crystal	symmetry	case	functional	remark	result
the Σ5 (430)/(100)[001] asymmetric tilt grain boundary in rock-salt MgO	-	-	DFT-HSE06	from thin grains and few k-points, so it can be tenths of an eV off; the two grains' band edges are offset, which narrows the gap	calculated electronic band gap 5.12 eV; E_HOMO − E_VBM,bulk -0.01 eV; lowest unoccupied level relative to the bulk conduction band minimum -1.41 eV
InP	F-43m	in uniaxial strain normal to (111), lateral lattice held	HSE06 on r²SCAN geometries	on a coarse k-mesh that may miss the band edges	band gap at the r2SCAN maximum stress 0.30 eV